When the (110) surface of Ta8Ir (space group I4/mmm) is calculated with r2SCAN+rVV10, the surface energy is 2.92 J/m².
We ran r2SCAN meta-GGA on the YCo4B (10-12) surface (space group P6/mmm) and found that its surface energy is 2.28 J/m².
When the A15-type V3Ge (111) surface is calculated with r2SCAN meta-GGA, the surface energy is 2.36 J/m².
We ran r2SCAN meta-GGA on the La3Mg7Ir4 (001) surface (space group C2/m) and found that its surface energy is 0.88 J/m².
When the Cs4P2Se9 (021) surface (space group C2/c) is calculated with r2SCAN+rVV10, the surface energy is 0.25 J/m².
When the Mn6Fe2Co (011) surface (space group Amm2) is calculated with r2SCAN meta-GGA, the surface energy is 1.81 J/m².
We ran r2SCAN+rVV10 on the Nb6MoRu (01-12) surface (space group R-3m) and found that its surface energy is 3.06 J/m².
We ran r2SCAN meta-GGA on the CdGaSbS (130) surface (space group Pmn21) and found that its surface energy is 0.42 J/m².
We ran r2SCAN meta-GGA on the (310) surface of Ag2GeSeS2 (space group Cc) and found that its surface energy is 0.31 J/m².
We ran r2SCAN+rVV10 on the Hg2In2Te (01-15) surface (space group R-3m) and found that its surface energy is 0.41 J/m².
When the CdIn2Pb3 (010) surface (space group Cmmm) is calculated with r2SCAN meta-GGA, the surface energy is 0.38 J/m².
We ran r2SCAN meta-GGA on the (001) surface of RaMnPF (space group P4/nmm) (no spin) (remark: may be polar) and found that its surface energy is 1.29 J/m².